Crystal & Case & Functional & Remark & Result \\
\hline
SiO$_2$ glass & one NH3 molecule, at the top of the barrier for crossing a ring of 10 Si and 10 O at one periodic cell's bottleneck, centred 2.48 Å from the nearest atom of the undisturbed structure, closest gas–glass contact H–O 2.11 Å & r2SCAN+rVV10 & a learned potential made the glass; a lower path may be missing & 7th highest harmonic vibrational wavenumber of the guest in the rigid glass 470 cm^-1; 8th highest harmonic vibrational wavenumber of the guest in the rigid glass 430 cm^-1; 9th highest harmonic vibrational wavenumber of the guest in the rigid glass 330 cm^-1; 10th highest harmonic vibrational wavenumber of the guest in the rigid glass 190 cm^-1; 11th highest harmonic vibrational wavenumber of the guest in the rigid glass 180 cm^-1 \\
organosilicate glass (SiCOH) with two methyl groups to three Si (modelled as Si27C18O45H54) & one CO molecule, at one cell's lowest site, centred 2.84 Å from the nearest atom of the undisturbed glass, closest contact O to H 2.72 Å, at rest & r2SCAN+rVV10 & the glass is a bond-switching model & highest harmonic frequency of the guest (host atoms fixed) 2200 cm^-1; guest harm. vib. freq. (2nd highest, glass fixed) 100 cm^-1; 3rd highest harmonic eigenfrequency of the guest with the glass immobilised 100 cm^-1; 4th highest harmonic vibrational wavenumber of the guest in the rigid glass 80 cm^-1; 5th highest harmonic vibrational wavenumber of the guest in the rigid glass 70 cm^-1; 6th highest harmonic vibrational wavenumber of the guest in the rigid glass 50 cm^-1 \\